formula & case & functional & remark & result \\
\hline
amorphous SiO2 with 4.1 OH per nm² & those unreacted O-H bonds that were held in place (3 per cell) around the step O-H* + O-Hf(NEtMe)3* → (O)2Hf(NEtMe)2* + HNEtMe (earlier: Hf(NEtMe)4 binds at O-H and loses NEtMe as HNEtMe), 1.5 nm² cell & finite-field PBEsol & not checked against measurements; one small patch, and a learned potential made the glass; each bond is taken as a local mode & pre-reaction IR intensity summed over their stretching modes, with the field perpendicular to the surface 57 km/mol \\
ZrO2(-111) (monoclinic, hydroxylated, 4.5 bridging OH/nm²) & those unreacted O-H bonds that were held in place (5 per cell) around the step O-H* + SiMe3(NMe2) → O-SiMe3* + HNMe2, lateral cell size 1.3 nm² & finite-field PBEsol & not checked against measurements; the product may have lower forms; each bond is taken as a local mode & combined infrared band strength of their stretches following the step, for polarisation normal to the surface 23 km/mol \\